[HLE17] Mg₃ZnS₃Te (No. 6): electron band mass = 0.28 mₑ
[LDA (VWN)] MgCd₃Te₂Se₂ (No. 35): electron band mass = 0.07 mₑ
[PBEsol] tetragonal CaTiO₃ (remark: doubtful): electron band mass = 0.75 mₑ
[PBEsol] SrLa₂SnO₆ (strontium lanthanum tin oxide) (No. 14): electron band mass = 0.51 mₑ
[r2SCAN+rVV10] CaTlI₃ (calcium thallium iodide) (No. 11), 2D sheet, 4 layers: electron band mass = 0.94 mₑ
[rVV10] BiSbSe3 (Pmn21), sheet, 3 layers: electron band mass = 0.27 mₑ
[HISS] AsS₂ (No. 5), 2D sheet, 1 layer: electron band mass = 0.80 mₑ
[rev-vdW-DF2] WSSe (No. 62), 2D sheet, 1 layer: electron band mass = 0.31 mₑ